Calculated properties

| compound | space group | system | method | remark | result |
|---|---|---|---|---|---|
| CsAlGeO4 | Pna2_1, orthorhombic | - | r2SCAN | - | formation energy -2.5 eV/atom |
| Re27N8 | P-6m2, hexagonal | spin-paired calculation | r2SCAN | - | density 19.51 g/cm³; cohesive energy 6.99 eV/atom; states at Fermi level 0.457 per eV per atom |
| HoNi4Tl | F-43m, cubic | - | r2SCAN | - | shear modulus 58 GPa; Young's modulus 155 GPa |
| cubic Laves phase HfW2(331) | - | - | PBEsol | - | work function 3.9 eV |
| Sr3TeO6 | P2_1/c, monoclinic | - | HSE06 | - | calculated least direct gap 5.42 eV; calculated band gap with spin-orbit coupling 5.23 eV; density 5.44 g/cm³; energy above competing phases -174 meV/atom |
| Y2Ni | P3m1 | - | PBEsol | - | formation energy -0.2 eV/atom |
| Ba5Ge3(112) | P4/ncc, tetragonal | - | PBEsol | - | surface energy 0.5 J/m2 |
| ScHf6N8 | Fm-3m | - | r2SCAN | - | formation energy -1.9 eV/atom |
| YbSc2ZrS6 | C2/m, monoclinic | - | r2SCAN+rVV10 | the magnetic order is undecided | net magnetic moment 0.0 μB/atom |
| Mn2Co | I4/mmm | - | r2SCAN | - | volume 13 Å³/atom |
| In7GeCAs7S32(111) | P1, triclinic | - | r2SCAN | may be polar | surface energy 0.3 J/m2 |
| Zn13InAsS13 | R3 | (02-21) surface | r2SCAN | may be polar | surface energy 0.7 J/m2 |
| Ca9As2Se6 | Cmcm, orthorhombic | - | r2SCAN | - | net magnetic moment 0.0 μB/atom |
| CuMg8Hg2MoTe12 | P1 | - | HSE06 | - | calculated least direct gap 1.08 eV |
| LiAlC | F-43m, cubic | - | r2SCAN+rVV10 | - | shear modulus 147 GPa; Young's modulus 326 GPa |
| AuGaO2 | P42/mmc | (110) surface | r2SCAN | - | surface energy 0.6 J/m2 |
| Zr5Cd2PbB8 | P3m1, trigonal | - | r2SCAN | - | formation energy -0.8 eV/atom |
| InRh12Sb10Se13(10-12) | P3, trigonal | - | r2SCAN+rVV10 | - | surface energy 1.4 J/m2 |
| Cs9AsTe3 | P2/m, monoclinic | - | HSE06 | - | calculated band gap 0.8 eV |
| Ta2V2C3 | C2/m, monoclinic | - | r2SCAN | - | shear modulus 144 GPa; Young's modulus 361 GPa |
| RhGe(101) | Pnma, orthorhombic | - | r2SCAN | - | surface energy 1.6 J/m2 |
| SrCaSiO4 | P21/c | (001) surface | r2SCAN | - | surface energy 0.9 J/m2 |
| MgZn2Te2Se | P3m1, trigonal | Sb replacing Te | the study of a defect (r2SCAN, along one configuration coordinate) | - | room-temperature width of the acceptor's emission band 0.30 eV; defect's Huang-Rhys factor 14.1 |
| Li3Bi3Te2O12 | Ia-3d | - | r2SCAN | - | shear modulus 50 GPa; Young's modulus 131 GPa |